With LAK on r²SCAN geometries, we obtain for an O atom (bonded to 2 Ga and 1 Zn; 2.94 Å from the defect) at an O vacancy holding one H (charge +1; as H on metal; the missing O was bonded to 2 Ga and 2 Zn; nearest metals Ga at 1.8 Å, Ga at 1.9 Å, Zn at 2.6 Å, Zn at 3.3 Å and Zn at 3.6 Å) in amorphous InGaZnO4 of low density (5.24 g/cm³) (remark: such values missed their lab check; a learned potential made the glass) a C_Q(¹⁷O) of 4.77 MHz.